ordered InTe0.125Se0.125S0.75 (Cm), -1.5% biaxial strain in the (010) plane by PBE => hole mass (harmonic mean over directions) 0.794 m_e
CoNi2Cu2 (R3m) by MACE-MPA-0 (machine-learned potential) => volume 11.3 Å³/atom
Ba2TaSnO6 (P4/mmm), +1.2% biaxial strain in the (001) plane by PBEsol => strain normal to the (001) plane -0.737 %
Co3NiSi8 (Cmmm), +4.5% uniaxial strain along [100] by PW91 => density of states within about 0.4 eV of the Fermi level 0.291 states/eV per atom
ordered Sn0.25Si0.25Ge0.5 (R-3m), +0.75% biaxial strain in the (0001) plane by PBE => density of states within about 0.2 eV of the Fermi level 0.181 states/eV per atom, energy relative to the unstrained cell 0.908 meV/atom, mean in-plane stress, positive in tension 0.766 GPa
WSSe, isolated sheet, -1.5% biaxial strain in its plane by MACE-MPA-0 (machine-learned potential) => lowest optical phonon at the zone centre (negative if imaginary) 178.1 cm⁻¹
ThNi4Al8 (I4/mmm) by PBEsol => density 6.012 g/cm³, mean distance to the nearest neighbour 2.586 Å, lattice constant a 8.630 Å, lattice constant c 5.063 Å, mean distance from the Ni site to its 10 nearest neighbours 2.565 Å
wurtzite InN by PBE+D3 (remark: doubtful: it includes the strain energy of another functional's geometry) => formation energy 0.02 eV/atom; vs observed: formation enthalpy = -19.3 kJ/mol (wurtzite)